Simulation summary

the gas-phase reaction [Mg(SiH3)2]2 → 2 Mg(SiH3)2 was studied in ωB97M-V//PBE0-D3(BJ) (remark: not checked against measurements), where its ΔGr at 500 K and 1 bar equals 2 kJ/mol and its ΔGr at 700 K and 1 bar equals -33 kJ/mol.